V4Al3 (I4/mmm), (100) surface, 6.2 Å film | HISS | theoretical band gap E_g: 0.00 eV
YCuMnGe2 (I-4m2), neutral Ge vacancy, 25-atom cell | HSE12s | mean density of states in a window of roughly ±0.4 eV centred on E_F: 0.291 states/eV per atom | electron spin polarization in an energy window around E_F: -14.08 % | net spin magnetization integrated over the cell: 22.34 Bohr magnetons | largest local magnetic moment (spin contribution): 4.481 Bohr magnetons
NbMnRuIr (F-43m), (110) face, film 4.4 angstroms in thickness | DFT-r2SCAN | theoretical band gap E_g: 0.00 eV
ordered GaP0.8Sb0.2 (I-4), neutral V_Ga (next to 3 P and 1 Sb), 30-atom cell, chemical potentials of the pure elements | PBEsol+D3 (remark: doubtful: it includes the strain energy of another functional's geometry) | E_f: 3.41 eV
Ga3Al2P3Sb2 (R3m), (11-20) surface, 6.1 Å film | DFT-HSE06 (remark: doubtful: it includes the strain energy of another functional's geometry) | E_surf: 0.66 J m-2
CaBiO2Cl (P21/m), (010) surface, 4.1 Å film | r2SCAN+D4+SOC | ionization energy: 6.42 eV
Hf3Ti3In2 (Pmm2) | PET-OMAD-S (machine-learned potential) | volume: 19.4 A^3/atom
In3Al2AsSb4 (C2), (100) surface, 14.9 Å film | HISS | theoretical band gap E_g: 1.37 eV
Sr2NiAuN (P4/mmm) | DFT-PBEsol | mean density of states in a window of roughly ±0.4 eV centred on E_F: 0.484 states/eV per atom
ordered Cd2Ge0.5Si0.5O4 (P2/m), neutral V_O (next to 1 Si), 28-atom cell, chemical potentials of the pure elements | DFT-PBEsol | E_f: 3.84 eV
Bi3TaO7 (C2221), neutral O_i, 44-atom cell, chemical potentials of the pure elements | DFT-PBEsol | E_f: 0.59 eV
CsSnBi (Cmc21) | DFT-r2SCAN | unit cell dimension a: 4.628 Å | unit-cell edge length b: 7.982 Å | lattice parameter c: 14.32 Å | density: 5.784 g/cm^3 | nearest-neighbor distance averaged over all atoms: 3.309 Å | average nearest-neighbor distance around Cs (CN = 16): 4.412 Å